Within PET-MAD-S 1.6 (machine-learned potential), the (001) face of Li-Ag compound LiAg in I4_1/amd (6.0 Å thick film) is found to have a surface energy γ of 0.72 J m⁻². The (100) face of Mn-Fe-Ni compound MnFeNi2 in I-4m2 (3.5 Å thick film) was studied in MEAM (force field) (remark: not the ground state), where its surface energy γ equals 1.98 J m⁻². The (110) surface of TiVSi4 in F222 (6.1 Å film) was studied in revPBE (remark: doubtful: it includes the strain energy of another functional's geometry), where its surface energy γ equals 2.21 J m⁻². Within EAM (force field), the (11-20) face of Al-Ni compound Al2Ni in P-3m1 (9.7 Å thick film) is found to have a surface energy γ of 1.42 J m⁻². Within optB88-vdW, the (100) face of tantalum tungsten nitride (TaWN2) in Imm2 (7.2 Å thick film) (remark: doubtful: it includes the strain energy of another functional's geometry) is found to have a surface energy γ of 2.64 J m⁻². Within MACE-MPA-0 (machine-learned potential), the (001) surface of Ag in Fm-3m (6.1 Å film) is found to have a surface energy γ of 0.80 J m⁻². In the lab, Ag (Fm-3m) shows a mean surface energy of 1.14 J/m² (crystal-vapor). Within GGA-PBEsol, WGeSi(110) surface in I4mm (4.6 Å thick film) is found to have a surface energy γ of 2.16 J m⁻². Zr2CN(10-10) surface in P-3m1 (5.6 Å thick film) was studied in PET-MAD-S 1.6 (machine-learned potential), where its surface energy γ equals 2.51 J m⁻². Within WC, the (100) surface of TiFeSb4 in I422 (13.3 Å film) (remark: doubtful: it includes the strain energy of another functional's geometry) is found to have a surface energy γ of 0.81 J m⁻². Within GGA-PBEsol, the (100) face of Ta-W compound TaW in Cmmm (9.6 Å thick film) is found to have a surface energy γ of 3.81 J m⁻². ordered Hf0.5Ti0.5O2(001) surface in P2_1 (5.1 Å thick film) was studied in GGA-PBEsol, where its surface energy γ equals 2.55 J m⁻². The (100) surface of CaPd2Si2 in I4/mmm (4.2 Å film) was studied in MACE-MPA-0 (machine-learned potential), where its surface energy γ equals 1.02 J m⁻². GeSi2N4(010) surface in P2_1/m (6.0 Å thick film) was studied in PET-MAD-S 1.6 (machine-learned potential), where its surface energy γ equals 2.64 J m⁻². trigonal Te(0001) surface (11.9 Å thick film) was studied in PBE+D3(BJ) (remark: doubtful: it includes the strain energy of another functional's geometry), where its surface energy γ equals 0.58 J m⁻². The (110) surface of In in Im-3m (16.2 Å film) was studied in LDA (remark: doubtful: it includes the strain energy of another functional's geometry), where its surface energy γ equals 0.51 J m⁻². In the lab, In (I4/mmm) shows a mean surface energy of 0.63 J/m² (generally measured just below the melting point). GaAlNAs(11-20) surface in P3m1 (7.0 Å thick film) was studied in LDA (remark: doubtful: it includes the strain energy of another functional's geometry), where its surface energy γ equals 0.22 J m⁻². Within EAM (force field), the (110) surface of NiAg3 in P4/mmm (6.0 Å film) is found to have a surface energy γ of 1.04 J m⁻². The (001) surface of α-cristobalite SiO2 in P41212 (7.0 Å film) was studied in r²SCAN (remark: doubtful: it includes the strain energy of another functional's geometry), where its surface energy γ equals 2.21 J m⁻². Measurements on SiO2 (phase not stated) find a mean surface energy of 0.287 J/m². The (11-20) face of nickel molybdenum phosphide (NiMoP2) in P6_3/mmc (8.3 Å thick film) was studied in MACE-MPA-0 (machine-learned potential), where its surface energy γ equals 1.67 J m⁻². Within PBE+U+D3(BJ), the (100) face of copper indium fluoride (CuInF4) in C2/m (10.3 Å thick film) (remark: doubtful) is found to have a surface energy γ of 1.05 J m⁻². Within r2SCAN+D3(BJ), Lu(0001) surface in P6_3/mmc (13.4 Å thick film) (remark: doubtful: it includes the strain energy of another functional's geometry) is found to have a surface energy γ of 1.47 J m⁻². The (001) face of Co-Cu-Al compound Co2Cu2Al in I4/mmm (21.9 Å thick film) was studied in EAM (force field), where its surface energy γ equals 1.57 J m⁻². Within GGA-PBEsol, the (11-20) face of niobium carbide (NbC) in P6_3/mmc (7.8 Å thick film) is found to have a surface energy γ of 3.42 J m⁻². Experimentally, NbC (Fm-3m) has a mean surface energy of 2.35 J/m². Within SevenNet-0 (machine-learned potential), the (100) face of indium gallium arsenide (InGa2As3) in Imm2 (6.1 Å thick film) is found to have a surface energy γ of 0.48 J m⁻². Within LDA, the (11-20) face of titanium molybdenum nitride (TiMoN2) in P-6m2 (5.7 Å thick film) is found to have a surface energy γ of 2.73 J m⁻². The (101) surface of InTe in I4/mcm (8.1 Å film) was studied in LDA (remark: doubtful: it includes the strain energy of another functional's geometry), where its surface energy γ equals 0.49 J m⁻². ordered Mg0.25Zn0.75O(010) surface in Cm (4.9 Å thick film) was studied in PET-MAD-S 1.6 (machine-learned potential), where its surface energy γ equals 1.30 J m⁻². Within MACE-MPA-0+D3(BJ) (machine-learned potential), m-HfO2(010) surface (5.2 Å thick film) is found to have a surface energy γ of 2.77 J m⁻². Within vdW-DF-cx, the (010) face of scandium platinum silicide (Sc2Pt3Si2) in Pbam (13.1 Å thick film) (remark: doubtful: it includes the strain energy of another functional's geometry) is found to have a surface energy γ of 2.17 J m⁻². The (0001) face of titanium sulfide (Ti3S4) in P6_3/m (6.7 Å thick film) was studied in GGA-PBEsol, where its surface energy γ equals 1.08 J m⁻². Within EAM (force field), the (001) face of Ni-Cu compound NiCu5 in P2/m (6.2 Å thick film) is found to have a surface energy γ of 1.46 J m⁻². Within GGA-PBEsol, the (10-10) face of aluminum gallium nitride (Al5GaN6) in P31m (9.4 Å thick film) is found to have a surface energy γ of 2.41 J m⁻².